formula & symmetry & case & method & remark & result & measured \\
\hline
Cd$_{3}$HgZn$_{2}$S$_{6}$ & Cm, #8 & - & RPBE & doubtful: it includes the strain energy of another functional's geometry & E$_{form}$ -0.62 eV per atom & - \\
L12 Fe3Ga & Pm-3m & +3% uniaxial strain along [001], other dimensions held & WC & - & electronic DOS in a window of about ±0.2 eV centered on the Fermi energy 0.503 states/eV per atom; average Fermi velocity 2.625 10⁵ m/s; spin polarisation near the Fermi level -20.16 %; largest local spin magnetic moment μ$_{spin}$ 2.375 μ_B & unstrained Fe3Ga (Fm-3m): ordered moment = 1.5 μB (for Fe, 298 K, site A) \\
TaTiSi$_{2}$ & Pmc2$_{1}$, #26 & - & GGA-PBEsol & - & V/N 14.7 Å3/atom & - \\
smithsonite (ZnCO$_{3}$) & R$\bar{3}$c, #167 & under uniaxial strain of +1.5% in the [1$\bar{1}$00] direction & r²SCAN & - & theoretical energy gap 4.34 eV & - \\
AgCuAl & P3m1 & - & MACE-MPA-0 (machine-learned potential) & - & V/N 15.2 Å3/atom & - \\
Mg$_{3}$Zn$_{4}$O$_{7}$ & Imm2, #44 & [010]–[100] shear strain: +1.5% & MACE-MPA-0+D3(BJ) (machine-learned potential) & - & strain-induced change in total energy 0.176 meV per atom; shear stress σ$_{s}$ 0.314 GPa & - \\
Ti$_{2}$NiZn & P4/mmm, #123 & - & MACE-MPA-0 (machine-learned potential) & - & V/N 14.6 Å3/atom & - \\
Mg$_{2}$ScTa & Pmm2, #25 & - & GGA-PBE & - & theoretical energy gap 0.00 eV & - \\
BaCd$_{2}$CSe & P3m1, #156 & under biaxial strain of -1% in the (0001) plane & LDA & - & strain-induced change in total energy 1.599 meV per atom; average in-plane stress (σ$_{xx}$ + σ$_{yy}$)/2 (tensile > 0) -1.173 GPa & - \\
SnNF & F$\bar{4}$3m, #216 & - & vdW-DF-C09 & doubtful & G$_{Hill}$ 67.82 GPa; Hill Young's modulus E$_{H}$ 175.1 GPa; C11 322.2 GPa; C12 48.55 GPa; C44 40.64 GPa; ν$_{H}$ 0.291 & - \\
AgCuCl2 & R-3m & - & r²SCAN & - & hole effective mass (harmonic mean over directions) 0.998 m_e & - \\
NaYZr2O6 & Amm2 & at 1.5 GPa & HSE06@PBE & - & theoretical minimum vertical band gap 5.389 eV & - \\